PBE0 gives a nearest-neighbor S_O–Na_Zn pair in ZnO (remark: a level of Na_Zn may be missing; the host may rearrange around S_O(+2)) a binding energy of the complex for Na_Zn′ + S_O^{••} ⇌ (Na_Zn–S_O)^{•} (positive = bound) of 1.53 eV. r2SCAN+rVV10 predicts that CaLa5Te6(10-1) surface (space group No. 12) (top layer CaLa5Te6, then CaLa5Te6) has a surface formation energy of 0.56 J m-2. r²SCAN predicts that the (11-20) surface of Ba2Zn2O2TeSe (space group P3m1) (ending in Ba2Zn2O2TeSe over Ba2Zn2O2TeSe) has a Δz of surface O (positive away from the slab center) of -0.44 Å, a Δz of surface Ba (positive away from the slab center) of 0.04 Å, a Δz of surface Se (positive away from the slab center) of -0.16 Å and a Δz of surface Te (positive away from the slab center) of 0.34 Å. r2SCAN+rVV10 with HSE06 band edges gives N_Te in CaTe2 (space group No. 205) a number of unpaired electrons in the +1 charge state of 2, a number of unpaired electrons in the 0 charge state of 1 and a number of unpaired electrons in the -1 charge state of 0.00. r²SCAN predicts that a vacancy of Cd next to a vacancy of Cd in zinc-blende CdTe (space group F-43m) (remark: v_Cd–v_Cd can rearrange into a lower defect) has a metastable (−1/−2) thermodynamic transition level above the valence band edge of 0.34 eV. PBE0 gives a nearest-neighbor V_Hf–Ta_Hf pair in HfZrO4 (space group No. 7) (long-range-ordered alloy) (remark: the host may rearrange around Ta_Hf–v_Hf(+1); the host may rearrange around Ta_Hf–v_Hf(0)) a (+1/0) thermodynamic transition level above the valence band edge of 1.85 eV. r2SCAN+rVV10 with HSE06 band edges gives Li_Mg in Cu2MgGeTe4 (space group No. 121) (in the growth environment that most promotes this defect) a formation energy (charge 0, Fermi level at VBM) of 0.38 eV and a formation energy (charge -1, Fermi level at VBM) of 0.42 eV. r2SCAN+rVV10 with HSE06 band edges gives Al_Be in α-BeI2 (space group No. 72) a number of unpaired electrons in the +1 charge state of 0.00, a number of unpaired electrons in the 0 charge state of 1 and a number of unpaired electrons in the -1 charge state of 0.00. r²SCAN predicts that cubic La2O3 (space group Ia-3) has a hull distance of 0.0 meV per atom, a cohesion energy of 6.96 eV atom⁻¹ and a theoretical density of 5.87 g/cm3. Experiment gives it a density of 5.898 g/cm³ (cubic). Experiment gives La2O3 (P-3m1) a cohesive energy of 6.98 eV per atom (atomization enthalpy at 298 K, from measured heats, thermochemical cycle). r2SCAN+U predicts that V_Te^{×} in LaCrTeO6 (space group No. 163) (Te-rich limit) has a formation energy before relaxation of 12.77 eV and a change in total magnetization of 2 μB. r²SCAN predicts that the (20-3) surface of PtSi3P2 (space group P1) (ending in PtSi1.5P (out of PtSi2P) over SiP, from the bulk band edges) has a CBM depth below vacuum of 4.54 eV. r²SCAN predicts that a neutral Ni vacancy in La5Ni2Al3 (space group Cmcm) (Ni-rich) has a formation energy before relaxation of 1.41 eV and a change in total magnetization of 0.0 μB.